Simulation summary

Formula  Space group  System  Theory  Remark  Surface energy [J/m²]
HfGe2  Cmcm  (110) surface, 3.7 Å film  DFT (PBEsol)  -  1.79
Au-Ag-Zn compound Au5Ag6Zn  #71  (001) facet, 18.1 Å film  BEEF-vdW  doubtful: it includes the strain energy of another functional's geometry  0.79
NiAsO4  I41md  (100) surface, 9.3 Å film  DFT (PBEsol)  -  0.65
Ta-Mo compound Ta2Mo5  #166  (0001) facet, 12.8 Å film  MACE-MPA-0 (machine-learned potential)  -  3.10
D019 WIr3(10-11) slab  -  16.1 Å film  PET-OMat-S (machine-learned potential)  -  3.12
Hf2Ti3Ge4 (hafnium titanium germanide)  #14  (100) facet, 12.9 Å film  HSE06 hybrid DFT  doubtful: it includes the strain energy of another functional's geometry  1.81
Zr3CAs(110) slab  #63  10.0 Å film  HSE06 hybrid DFT  doubtful: it includes the strain energy of another functional's geometry  2.34
Ti-In compound Ti5In  #38  (010) facet, 8.8 Å film  MACE-MPA-0 (machine-learned potential)  -  1.58